Computed values

| Compound | Symmetry | Case | Method | Remark | Result |
|---|---|---|---|---|---|
| L12 scandium trialuminide | Pm3̄m, No. 221 | S-for-Sc substitution (S_Sc) | RPBE | not checked against measurements | lowest principal elastic dipole moment (positive sign: defect expands the lattice) -0.5 eV; intermediate eigenvalue of the elastic dipole tensor (positive for lattice expansion) 5.7 eV; largest principal value of the elastic dipole tensor (positive for lattice expansion) 5.7 eV |
| cubic zinc-blende Ga₀.₇₅Sc₀.₂₅N with 12.5% of the cations substituted by In | - | fully relaxed, single Ga₃₀Sc₁₂In₆N₄₈ SQS | r2SCAN+rVV10 | - | average Bader charge per Ga atom 1.63 e; average Bader charge per Sc atom 1.88 e; average Bader charge per In atom 1.51 e; average Bader charge per N atom -1.68 e |
| free-standing (001) slab of tetragonal (P42/nmc) ZrO₂ with 6 cation layers | - | 2 adsorbed HCl per face per 26 Å² surface unit cell, indices based on a 3.6 × 3.6 × 5.2 Å unit cell | r2SCAN+rVV10 | not checked against measurements | effective CN in cation plane 1, numbered from the surface inward and averaged over both faces 6.2; effective CN in cation plane 2, numbered from the surface inward and averaged over both faces 6.7; effective CN in cation plane 3, numbered from the surface inward and averaged over both faces 6.7 |
| otherwise unpassivated GaN(101̄0) surface | - | reaction H2(g) + CH3* → H* + CH4(g) (exchange with a surface group; the molecule's H atom bonds to the surface group's C atom, and the rest of the molecule stays on the surface) at a surface Ga atom, H* on an N next to the site, 1.32 nm² cell | r2SCAN+rVV10 | - | d(H–C) at the TS (bond formed) 1.41 Å; TS bond length of the H–H bond that is cleaved 1.03 Å; R(Ga-C) in the transition-state geometry, bond broken 2.15 Å; lower bound on the size of the imaginary frequency along the reaction coordinate at the TS 1027 cm-1 |
| 4H-SiC(0001), with one H on each top Si atom, after adsorbing 6.1 H per nm² | - | 0.98 nm² cell | r2SCAN+rVV10 | a rebuilt layer, which a real surface needn't reach; from a provisional projection; on the hexagonally stacked one of this polytype's two terraces | pre-modification mean ICOHP of the back bonds to C that survive, at surface Si that becomes bonded to 1 added H -7.13 eV; mean ICOHP of the intact Si–C back bonds after modification, for surface Si bonded to 1 added H -7.23 eV |
| low-density amorphous structure of InGaZnO₄ at 5.24 grams per cubic centimetre | - | Zn atom (bonded to 3 O; to 4 O without the defect; 2.48 Å from the defect) at an O vacancy (charge 0; the missing O was bonded to 1 Ga and 3 Zn; nearest metals Ga at 1.6 Å, Zn at 1.7 Å, Zn at 2.5 Å, Zn at 2.6 Å and Zn at 3.7 Å) | LAK on r2SCAN geometries | such values missed their lab check; a learned potential made the glass | ⁶⁷Zn quadrupolar coupling constant C_Q 52.9 MHz |
| single Cu atom on freestanding 1H-MoTe₂ monolayer with one Te vacancy in the top Te layer | - | - | HSE06+rVV10 on r2SCAN+rVV10 geometries | the same calculation in r2SCAN+rVV10 missed its lab check | binding strength at the deepest site, measured from the isolated atom (positive if bound) 3.54 eV; relative energy of the deepest site (zero: adatom on pristine sheet) -2.04 eV |
| AlAs | F-43m | Sb on Al's site at the antiphase boundary on (110), after sliding sideways from the ideal structure, charge 0 | r²SCAN | not checked against measurements; the reference site may not be converged | E_seg at the site nearest the fault plane, negative for binding -0.954 eV |